First-principles data

* conversion of adsorbed CH₃CH₂OH to adsorbed CH₃CH₂O plus adsorbed hydrogen on Ru(0001) covered beforehand by 1.3 DMBD per nm², 1.59 nm² cell, dmbd: 2,3-dimethylbutadiene: harmonic transition-state theory on RPBE//rev-vdW-DF2 300 °C reverse rate constant per site at unit coverages, log10(k/s⁻¹) 2.7
* the reaction Rh(cyclo[CCH2CH2CHCHCH2CH2CH])(acac)* → Rh(acac)* + cyclo[CCH2CH2CHCHCH2CH2CH]* on Rh(211), acac: acetylacetonate: harmonic transition-state theory on RPBE//rev-vdW-DF2 300 °C reverse rate constant per site at unit coverages, log10(k/s⁻¹) 6.9
* dissociation of adsorbed N₂O into adsorbed NO and N on C₆H₆-precovered Mo(110) (1.7 C₆H₆ per nm²), supercell area of 1.75 nm²: harmonic transition-state theory on r²SCAN+rVV10//rev-vdW-DF2 (remark: the same calculation in rev-vdW-DF2 missed its lab check on clean surfaces' barriers; the barrier may be too high, as the path starts above the reactants' lowest state; the layer rearranges into a higher form than its reference, and a lower one may exist; a lower path, on which other bonds change too, may exist) 300 °C reverse rate constant per site at unit coverages, log10(k/s⁻¹) -15.1, log10 of the reactive uptake coefficient at 300 °C, excluding site blocking by the layer 0.0
* the reaction SiH2I2* → SiH2I* + I* on Ni/Si-terminated NiSi(111) precovered with 8.6 CO per nm², 1.16 nm² cell: harmonic transition-state theory on optB88-vdW//rev-vdW-DF2 (remark: the same calculation in rev-vdW-DF2 missed its lab check on clean surfaces' barriers; the surface itself rearranges; the layer rearranges into a higher form than its reference, and a lower one may exist) 300 °C reverse rate constant per site at unit coverages, log10(k/s⁻¹) -8.0
* the reaction Ir(CH2CHCHCH2)(Cp)* → Ir(cyclo[CCHCHCHCH])(CH2CHCHCH2)* + H* on Ir(100): harmonic transition-state theory on RPBE//rev-vdW-DF2 (remark: an adsorbate's ring lies on the surface, and has nearly left its metal) 300 °C reverse rate constant per site at unit coverages, log10(k/s⁻¹) -19.0
* H₂* + F* → HF* + H* at the (110) facet of RhAl terminated by both Al and Rh, with 9.9 F per nm² already preadsorbed, supercell area of 1.01 nm²: harmonic transition-state theory on optB88-vdW//rev-vdW-DF2 (remark: the same calculation in rev-vdW-DF2 missed its lab check on clean surfaces' barriers; the surface itself rearranges; the layer rearranges into a lower form than its reference; the layer has a lower arrangement that the search missed; the barrier may be too high, as the path starts above the reactants' lowest state; the search may have missed a lower arrangement of the layer; may include a further rebuilding of the surface; only an estimate, as no saddle converged) 300 °C reverse rate constant per site at unit coverages, log10(k/s⁻¹) 7.1
* adsorbed SiBr₃N(CH₃)₂ splitting into adsorbed N(CH₃)₂ and SiBr₃ on tetragonal MoSi₂(110) with Mo/Si termination: harmonic transition-state theory on r²SCAN+rVV10//rev-vdW-DF2 (remark: the same calculation in rev-vdW-DF2 missed its lab check on barriers; only an estimate, as no saddle converged) 300 °C reverse rate constant per site at unit coverages, log10(k/s⁻¹) 1.6, log10 of the reaction probability per gas-surface collision at 300 °C 0.0